Task: estimate the r2SCAN meta-GGA result for CsKGaCl₅ in No. 44 (remark: doubtful: the cell and its end members may not have kept one structure).
Answer: energy of mixing from Cs2GaCl5 and K2GaCl5 in the I4mm structure 9.026 meV/atom